Simulation summary

BaSbO3 [Fm-3m] | r²SCAN | magnetic moment: 0.00 μB per atom
Y2Se3 (yttrium sesquiselenide) [Fddd], (0 1 0) face | r²SCAN | IP: 5.45 eV
OsMn3Ta4 [Pmmm] | r²SCAN | E_form: -0.20 eV/atom
Sr4Fe6O13 [Iba2] | r²SCAN+U | B_0: 126 GPa
Ta2CrS6 [C2/m] | r²SCAN | E_form: -1.11 eV/atom
SnZn2Ti [P4/mmm], (1 1 0) face | r²SCAN | WF: 4.03 eV
Fe3Ga2Si4 [Cmcm] | PBEsol+DMFT at 600 K with a fixed double counting | proportion of states on the magnetic ions at the poorer edge of the DMFT band gap, defined as 0 if the gap is absent or set by a broad band: 0.00 %
Ru3W [P-6m2] | r²SCAN | E_form: 0.08 eV/atom